Calculations on a homonuclear pair of neutral calcium atoms in isolation (lowest state identified, spin-unrestricted SCF) with scalar-relativistic r2SCAN yield a Nα − Nβ at R = 2 Å of 2, a Nα − Nβ at R = 2.2 Å of 2, a Nα − Nβ at R = 2.4 Å of 2, a Nα − Nβ at R = 2.6 Å of 2, a Nα − Nβ at R = 3.5 Å of 0.00 and a Nα − Nβ at R = 3.75 Å of 0.00. Calculations on Au on Si's site in diamond cubic Si [Fd-3m] (net spin 1 μB at charge 0 and 0 μB at charge -1) with HSE06 (remark: the spin is unsure; such values missed their lab check) yield a 0 K emission peak width (FWHM) for capture of a CBM electron by the 0 charge state of 0.11 eV. Calculations on the reaction Ru(tmm)(CO)3 → Ru(tmm)(CO)2* + CO (Ru(tmm)(CO)3 = tricarbonyl(trimethylenemethane)ruthenium) at a full inhibitor layer of trimethoxy(phenyl)silane (bound by SiPh(OMe)3 + H* → SiC8H11O2* + CH4O; 2.1 per nm²) on amorphous SiO2 surface bearing 4.1 OH groups per nm² (10 Pa gas pressure, 1.45 nm² cell) with transition-state theory on rev-vdW-DF2//r2SCAN+rVV10 (remark: not checked against measurements; one patch of a glass that a learned potential made; the slab has a lower form; with estimated vibrations) yield a log10(r_net / s⁻¹) per site at 150 °C, competing reactions neglected of -27.0, a log10(r_net / s⁻¹) per site at 250 °C, competing reactions neglected of -22.2 and a log10(r_net / s⁻¹) per site at 350 °C, competing reactions neglected of -18.9. With harmonic transition-state theory on RPBE//rev-vdW-DF2, we obtain for the reaction IrO(chd)* → Ir(chd)* + O* on Ir(211) (chd: 1,3-cyclohexadiene) (remark: the saddle has no imaginary mode on a rigid slab) a log10 k_fwd (s⁻¹) at 200 °C of 8.7, a log10 k_fwd (s⁻¹) at 300 °C of 9.4, a log10 k_fwd (s⁻¹) at 400 °C of 9.9 and a log10 of the reverse rate constant in s⁻¹ at 300 °C, per site at unit coverages of 0.1. Calculations on H_i in NiSi (nickel silicide) [Pnma] (ground-state site, H source gas: H2) with r2SCAN+rVV10 on rescaled r2SCAN geometries (remark: not checked against measurements) yield an E_sol (no ZPE) of 1.00 eV and a dissolution energy with r2SCAN zero-point correction of 1.02 eV. Calculations on a surface Co atom (bonded to 9 Co, and to I of the adsorbate; 0.1 Å above the adsorbate-free surface's top heavy atom; one of 3 alike) beside reacted EtI (split into C2H5 (on Co) and I (on Co)) on bare Co(0001) surface (adsorbed at an areal density of 1.19/nm²) with PBEsol ΔSCF on r2SCAN+rVV10 geometries (remark: its lab check passed, but had no case like this; its calibration, in a metal, may not carry over; other products may be lower; about the mean of a spin-split line) yield a binding energy of the Co 2p3/2 photoemission line (zero at the Fermi level, calibrated using one measured line) of 778.15 eV. Calculations on the intrinsic stacking fault on (111) in GaP (gallium phosphide) [F-43m] with HSE06 on r2SCAN geometries yield a fault-induced potential step ΔV (electron potential energy), crossing towards the cation face of 0.000 eV. With PBEsol, we obtain for HfO2 in the polar orthorhombic Pca2_1 structure with La replacing 6.25% and Sc replacing 6.25% of the cations, charge-balanced by vacancies on 3.12% of the O sites (0 GPa, Hf28La2Sc2O62 quasirandom supercell, single configuration, single domain, 1-axis on the long axis, 3-axis on the polarization vector as defined from cubic fluorite) (remark: not checked against measurements) an elastic stiffness C44 of 81 GPa, an elastic stiffness C55 of 72 GPa and an elastic stiffness C66 of 104 GPa. With r2SCAN, we obtain for H interstitial in amorphous In-Ga-Zn-O (In:Ga:Zn = 3:1:2) (charge state -1, H forms a hydroxyl on an O with three In neighbours (2.27, 2.30, 2.32 Å), nearest other O 1.91 Å from H) (remark: a learned potential made the glass; this method's wavenumbers just missed their lab check) an O-H stretching vibration wavenumber without anharmonic correction of 3470 cm^-1, an O–H bond length of 0.977 Å and a Bader charge on H of 0.54 e. Calculations on the wet-etch step in which NH3 in water breaks the Ga-O bond of the Ga2O3 cluster model Ga(OH)2(H2O)-OGa(OH)2(H2O) (extra explicit waters: 3, etchant: 1 M, path: new group binds to the metal first) with LC-ωPBE-D3(BJ)/SMD//B3LYP-D4 (remark: this method missed its lab check; the change with temperature is unreliable; the metal has fewer neighbors than in many solids, so may react far more easily than its film; the metal may hold too few waters; ωB97M-V's barriers on metals are below measured ones; forms with a further bridge, which can be much lower, were left out) yield a log10 of the pseudo-first-order Eyring rate constant per bond in s⁻¹ at 80 °C and 1 mol/L etchant of 6.8. Calculations on gaseous BH(OH) (name: hydrido(hydroxo)boron) with ωB97M-V without VV10//ωB97X-D3(BJ) (remark: not checked against measurements) yield an α_iso (static, electronic) of 3.74 Å3. Calculations on the gas-phase reaction MoOI4 → MoI4 + O with a collision-limit estimate on ωB97M-V//PBE0-D3(BJ) with Lindemann falloff (remark: not checked against measurements; spin-contaminated) yield an upper-limit log10 k (k in s⁻¹) at 300 °C with 100 Pa of N2 as bath gas of -23.7. With rev-vdW-DF2, we obtain for Hf(N(CH3)2)3 adsorbed on Hf/N-terminated HfN(100) (remark: the program warned about an electronic state) a closest Hf(ads)–N(surf) contact of 2.21 Å, a shortest bond from adsorbate Hf to surface Hf of 3.05 Å, a closest N(ads)–Hf(surf) contact of 2.29 Å, a max. Hf-N bond length (adsorbate) of 2.28 Å, a max. C-N bond length (adsorbate) of 1.47 Å and a d_Hf–C of the adsorbed species of 2.81 Å. With r2SCAN, we obtain for migration of the ruthenium interstitial in IrO2 (iridium oxide) [P4_2/mnm] (remark: not checked against measurements) a diffusion barrier along [001] of 0.13 eV, a barrier to long-range 3D migration of 1.62 eV and a highest saddle-point energy along the Ru diffusion path relative to bulk Ru of 4.70 eV. Calculations on Al(C2H5)Cp adsorbed on Al-terminated Al3Ta(110) with rev-vdW-DF2 yield a closest Al(ads)–Ta(surf) contact of 2.69 Å, a shortest bond from adsorbate Al to surface Al of 2.71 Å, a closest C(ads)–Al(surf) contact of 2.53 Å, a max. Al-C bond length (adsorbate) of 2.53 Å and a maximum C–C bond distance in the adsorbate of 1.54 Å. With r2SCAN-D4//ωB97X-D3(BJ), we obtain for gaseous CH2ClI (name: chloroiodomethane) (remark: this method's mean absolute error is over its lab check's limit) a vertical IP of 9.55 eV. With G0W0@r2SCAN + r2SCAN relaxation energies, we obtain for Cr_i in B-Ta2O5 (remark: a lower state may be missing; less sure for a partly filled d or f shell; a charge may not be stable; the host's gap is unsure; not converged with the cell's size; not checked against measurements) a (+/0) thermodynamic transition level above the valence band edge of 4.12 eV. With r2SCAN+rVV10, we obtain for the etch step *NbOF2 + *F → NbOF3(g) (the Nb is an adatom, and takes F from the terrace) on Nb(110) with 0.8 F per nm² on its terrace (1.23 nm² cell) (remark: the saddle may be that of another motion) an interatomic Nb-F distance in the activated complex (bond made by the reaction) of 2.30 Å, a r‡(Nb-F), shorter of two cleaved bonds of 2.20 Å, a Nb–F distance at the saddle point, longer of two bonds broken by the reaction of 3.67 Å and a lower bound on the magnitude of the transition-state imaginary frequency of 47 cm^-1. Calculations on SnS-structured monolayer SnSe (uniform polarization reversal at fixed lattice) with HSE06 on r2SCAN+rVV10 geometries (remark: not checked against measurements; not at this method's own saddle) yield an energy barrier for polarization reversal of 58.39 meV per 4-atom cell. Calculations on an I atom (bonded to Hf of the surface) of reacted HfI4 (split into HfI3 (on F) and I (on Hf)) on monoclinic HfO2 (-111) surface after fluorination (18.3 × 10¹⁴ F atoms/cm²) (adsorbed at an areal density of 0.76/nm²) with r2SCAN on r2SCAN+rVV10 geometries (remark: the surface is metastable, as it has a lower form; other products may be lower) yield a Bader atomic charge q(I) in the electronic ground state of -0.45 e, a Bader charge of I with the core hole (hole charge included) of 0.16 e and an adsorbate's uptake of Bader electrons in response to core ionisation (overstates the charge transfer) of 0.32. With r2SCAN, we obtain for an O atom (bonded to 1 In and 2 Ga; 2.81 Å from the defect) at interstitial H (charge -1; as a hydroxyl; nearest metals In at 2.4 Å, In at 2.5 Å, Ga at 2.9 Å, Ga at 2.9 Å and In at 3.1 Å) in In-Ga-Zn oxide (amorphous, 4:2:3 metal atomic ratio) (remark: such values missed their lab check; a learned potential made the glass; it may ionize in a larger cell; metals trap two of the electrons, and in HSE06 such forms are almost never as stable as charge +1; includes a lasting rearrangement of the glass) a nuclear quadrupole coupling constant C_Q of ¹⁷O of 5.88 MHz and an electric field gradient asymmetry parameter of 0.12. Calculations on the reaction AlH(EtCp)* → AlH* + (EtCp)* on Al/Ir-terminated IrAl(110) with rev-vdW-DF2 (remark: this method puts whole depositions too far uphill) yield a reaction energy at infinite separation of the adsorbed species of 0.06 eV. With r2SCAN+rVV10, we obtain for the band of the symmetric N-H stretch of weakly hydrogen-bonded NH2 bonded to Si (2 modes per cell) at the reacting site after the step N-MoF5* + N2H4 → N-MoF4(NHNH2)* + HF (earlier: MoF6 binds at N-H and loses F as HF; one surface proton had also moved) on β-Si3N4(0001) surface terminated with 6.0 NH2 and 6.0 NH per nm² (computational cell 1.5 nm² in area) (remark: not checked against measurements; the product may have lower forms) an integrated IR absorption intensity per cell, polarised along the surface normal of 3.5 km/mol. Calculations on the initial uptake of (ethylcyclopentadienyl)(pyrrolyl)ruthenium after the inhibitor aniline (100 Pa; a layer with a one-molecule gap in each cell wherever it stays) on pristine Ru(0001) compared to a-SiO2 with a surface OH density of 4.1 per nm² (precursor pressure at the surface 10 Pa) with transition-state theory on rev-vdW-DF2//r2SCAN+rVV10 (no better than guessing on published processes) (remark: this method missed its lab check on sticking probabilities; first steps on ideal surfaces, not a film's selectivity; one patch of a glass that a learned potential made; the limits are for a further step that takes 1 s or no time; the slab has a lower form; this approach missed its lab check on selectivity; uptake on Ru(0001) may be too high; uptake on SiO2 is rough) yield a lower bound on the base-10 logarithm of the uptake rate on Ru(0001) relative to SiO2 at 150 °C of 0.0 and an upper bound for the uptake rate on Ru(0001) relative to that on SiO2, as log10, at 150 °C of 6.9.